Calculated properties

Compound	Symmetry	System	Theory	Remark	Result
Mn2AgAl3	P4/mmm, No. 123	-	DFT-PBEsol	-	elastic constant C13 109.0 GPa; elastic constant C33 130.5 GPa; elastic constant C44 72.38 GPa; largest spin moment on one atom 2.115 μB; Poisson's ratio (Hill average) 0.300; longitudinal speed of sound in a polycrystal 5.895 km/s
FeSeS	P21/c	Sb substituting for S, 1 in 8	WC	doubtful: the moment doesn't fit the electron count, so bands are partly filled on this k-mesh	net spin moment of the cell 0.847 μB; largest spin moment on one atom 0.417 μB
Li2PdTeO6	R3, No. 146	tellurium-site bromine, 1 out of 4	DFT-r2SCAN	-	lattice constant a 5.119 Å; lattice constant c 14.20 Å; mean distance from the doped site to its 6 nearest neighbours 1.933 Å; change in volume per atom -0.706 %
La2Ir3CuAl4	C222, No. 21	neutral copper-on-lanthanum antisite defect, periodic cell with 30 atoms	DFT-r2SCAN	-	mean outward shift of the defect site's first shell of neighbours -0.046 Å; largest shift of a host atom 0.127 Å
CsCdBr2Cl	P4/mmm	-	DFT-r2SCAN	-	mean electron mass 0.21 electron masses
NiAg2Al4	I4mm, No. 107	-	v2-sregTM	-	calculated band gap 0.00 eV
PdAg5	Cmmm, No. 65	(0 1 0) face, d_slab = 12.0 Å	DFT-PBEsol	-	work function 4.51 eV
MgIn4Ga4	I4/mmm	-	DFT-PBEsol	-	density of states within about 0.4 eV of the Fermi level 0.399 states/eV per atom